Simulation summary

Q: What does r2SCAN+D3(BJ) give for a neutral O interstitial in YCdInO4 (space group R3m) (28-atom cell)?
A: The computed widest band gap in the vicinity of the Fermi level is 1.452 eV and the computed E_gap (HOMO-LUMO) is 1.452 eV.

Q: What does PET-OMAD-S (machine-learned potential) give for Nb2Ti2CN3 (space group I4/mmm)?
A: The highest phonon frequency at q = 0 for the cell used in the calculation is 749.9 cm^-1 and the ΔH_mix relative to TiNbN2 (P4/mmm) and TiNbC2 (P4/mmm) is -19.84 meV atom⁻¹.

Task: estimate the GGA-PBEsol result for the ReTe2(0 0 1) surface (space group Pa-3) (13.1 Å film) (remark: doubtful: it includes the strain energy of another functional's geometry).
Answer: surface formation energy 0.63 J/m^2

Task: estimate the GGA-PBEsol result for SnSO (space group Pna2_1) (remark: doubtful: it includes the strain energy of another functional's geometry).
Answer: ΔH_mix relative to SnO2 (Pbcn) and SnS2 (Pbcn) 212.8 meV atom⁻¹